Simulation summary

PBEsol predicts that Al_Sn (site 1 of 4) in Sn5Ga3Ba2 (No. 21) (1/15 substitution) has a density of states within about 0.4 eV of the Fermi energy of 0.457 states/eV per atom.
PBEsol predicts that Sn_V in V3S4 (No. 176) (1/12 substitution) has a substitutional energy of 4.0 eV.
PBEsol gives ordered ZrTe0.5Se0.5 (No. 38) a longitudinal sound velocity vl (polycrystalline) of 5.240 km/s, an aggregate shear-wave velocity VS of 3.037 km/s and an elastic Debye temperature θD of 362.2 K.
HSE06 gives CdHg4S2Se3 (Imm2) an electron band mass of 0.03 m_e.
rev-vdW-DF2 gives ordered W0.5Mo0.5S0.5Te1.25Se0.25 (No. 8) an E_f of -0.4 eV/atom.
rMS-RPBEl gives neutral Vac_W (site 1 of 2) in VW2Ta5C8 (No. 8) (supercell size: 48 atoms, reference: pure elements) (remark: doubtful: it includes the strain energy of another functional's geometry) an E_form of 1.8 eV.
PBEsol gives In5CoEr (No. 123) a lattice parameter along the a axis of 4.502 Å and a lattice parameter c of 7.382 Å.
r2SCAN gives the (110) GaRu4Ti5 surface (No. 123) (6.5 Å thick film) an average nearest-neighbor distance of 2.584 Å, a height difference between the highest and lowest nuclei in the film of 4.960 Å and a minimum interatomic distance of 2.482 Å.
HSE06 predicts that P_Se (2-fold site) in Ag2TeSe4 (No. 55) (1/16 substitution) (remark: doubtful: the cells may differ in a second way, such as a distortion that only some of them made, so their differences needn't come from the stated change) has a density of states within about 0.4 eV of the Fermi energy of 0.270 states/eV per atom.
HSE06 gives Cl_S (site 4 of 4) in SnW2S4Se2 (No. 1) (1/16 substitution) a theoretical width of the largest electronic gap close to EF of 0.452 eV and a theoretical energy gap between occupied and unoccupied states of 0.000 eV.
HSE06 predicts that the (10-10) GdKTe2 surface (No. 166) (7.7 Å thick film) (remark: doubtful: it includes the strain energy of another functional's geometry) has a surface formation energy of 0.6 J m⁻².
vdW-DF3-opt2 gives Cd_Pd in CuPd2Sc (No. 123) (1/16 substitution) (remark: doubtful: it includes the strain energy of another functional's geometry) a substitutional energy of 2.3 eV.